First-principles data

[ωB97M-V/SMD//B3LYP-D4 with no outer waters] aqueous species As(HPO₄)(OH)₂⁻, trigonal pyramidal, singlet, ligand bound by 1 phosphoryl O, protonated at phosphoryl O; ligand, in any protonation state: phosphate: intrinsic atomic orbital partial charge on arsenic = 1.39 e, q_IAO(HPO₄ ligand) = -1.47 e, average IAO charge per hydroxide ligand = -0.46 e, maximum hydrogen IAO charge = 0.413 e
[r²SCAN] Σ3 (110)/(114)[1-10] asymmetric tilt grain boundary in fluorite CoSi2 (remark: a lower structure may exist): minimum Co-Co distance = 2.48 Å, shortest cobalt-silicon distance = 2.11 Å, minimum Si-Si distance = 2.42 Å
[r2SCAN+rVV10] Si(OEt)4 adsorbed on bare Si0.5Ge0.5(100), with buckled dimers (p(2×2)), coverage 0.82 per nm², intact (remark: one random arrangement of the alloy): E_def(surface) = 0.26 eV, adsorbate strain energy (distortion/interaction analysis) = 0.43 eV, interaction energy of the deformed adsorbate and surface = -2.27 eV, nonlocal correlation contribution to the adsorption energy (dispersion) = -0.71 eV
[RPBE] S substituting for Si at the coincidence interface of B20 CoSi(001) with Ru(0001), one solute atom per 0.96 nm², matched at 5:15 surface cells, rotated by 11.6°, Ru strained by 2.5% and -1.4% (remark: the same calculation in r2SCAN missed its lab check; an idealized interface, with no sites tried inside the Ru; the interface was relaxed in a higher electronic state; the host has moments that may be an artifact; the conductor would break within itself first): Rice-Wang embrittlement energy per solute atom, signed negative for embrittlers and positive for cohesion enhancers, solute ending up on the CoSi fracture surface = -1.27 eV
[RPBE//rev-vdW-DF2] Sc(CH₃)I₂ on the Al/Sc-terminated (111) surface of Al₃Sc (remark: the same calculation in rev-vdW-DF2 missed its lab check): ΔE_form (ref. Sc(s), CH₄(g), HI(g), H₂(g)) = -3.70 eV
[RPBE//r2SCAN+rVV10] bare Mo(110) slab, inhibitor layer of trichloro(propyl)silane (bound by Si(nPr)Cl3 → SiC3H7* + 3 Cl*), supercell area of 1.54 nm² (remark: r2SCAN+rVV10 missed its lab check on layers' densities and losses; the first product reacted further): differential adsorption reaction energy per molecule, 0 → 0.7 molecules/nm² (negative = exothermic) = -3.72 eV, differential adsorption reaction energy per molecule, 0.7 → 1.3 molecules/nm² (negative = exothermic) = -3.48 eV, differential adsorption reaction energy per molecule, 1.3 → 2 molecules/nm² (negative = exothermic) = -1.69 eV
[transition-state theory on r2SCAN+rVV10 (no better than guessing on published processes)] TiN(100) (bare) versus OH-terminated a-Al₂O₃ at 7.2 per nm², initial uptake of MoO2Cl2 after the inhibitor butyltrihydroxysilane (100 Pa; a layer with a one-molecule gap in each cell wherever it stays), precursor partial pressure 10 Pa (remark: this method missed its lab check on sticking probabilities; first steps on ideal surfaces, not a film's selectivity; one patch of a glass that a learned potential made; the slab has a lower form; this approach missed its lab check on selectivity; uptake on Al2O3 may be too high; uptake on TiN(100) is rough): log10 of the uptake rate on TiN(100) over that on Al₂O₃ at 250 °C = -0.7
[binary-encounter-Bethe (BEB) theory on Hartree-Fock orbitals with an ωB97M-V threshold] gaseous C6F6, name: hexafluorobenzene (remark: not checked against measurements): total electron-impact ionization cross section at 100 eV = 13.7 Å², total electron-impact ionization cross section at 200 eV = 12.5 Å², total electron-impact ionization cross section at 500 eV = 8.17 Å², total electron-impact ionization cross section at 1000 eV = 5.19 Å²
[harmonic transition-state theory on r2SCAN+rVV10//rev-vdW-DF2] HCHO_ad → CH₂_ad + O_ad on RhSi(011) (MnP-type, Si-terminated, axes b < a < c) (remark: the same calculation in rev-vdW-DF2 missed its lab check on barriers): log₁₀ of the forward rate constant kf (s⁻¹) at 200 °C = -0.5, log₁₀ of the forward rate constant kf (s⁻¹) at 300 °C = 1.9, log₁₀ of the forward rate constant kf (s⁻¹) at 400 °C = 3.6, base-10 logarithm of the per-site reverse rate constant in s⁻¹ at 300 °C and unit coverages = 4.6, log10 of the reaction probability per incident gas molecule at 300 °C = -0.2
[LAK on r2SCAN geometries] amorphous phase of In-Ga-Zn-O with 4:1:1 cation stoichiometry, In atom (bonded to 5 O at 2.08 to 2.19 Å), sample 4, generated by quenching, no defect introduced (remark: such values missed their lab check, which had only other elements; a learned potential made the glass): ¹¹⁵In NQCC (C_Q) = 115 MHz
[LAK on r2SCAN geometries] Fd-3m Si with [Ga_Si] = 1.5×10²¹ cm⁻³ (3.12% of lattice sites), neutral dopants on a regular lattice, r2SCAN cell of the dopant-free crystal, SOC off (remark: not checked against measurements): Fermi level depth below the valence band maximum (undoped host, rigid-band approximation, same hole concentration) = 0.392 eV, density of states at the Fermi energy for a rigid-band model of the pristine host with equal hole density = 6.4e+21 per eV per cm³
[RPBE-D3(0) on r2SCAN+rVV10 geometries] one He atom on free-standing monolayer h-BN with a ten-atom hole (two fused rings) whose 8 rim atoms each carry one H, the relaxed defect's two sides differ, and one is called the upper (remark: r2SCAN+rVV10 missed its lab check on the few such cases measured; partly strain, at r2SCAN+rVV10's lattice constant; only a gas that has settled in a well meets a barrier): potential energy at the permeation saddle point relative to infinite gas–sheet separation = -0.035 eV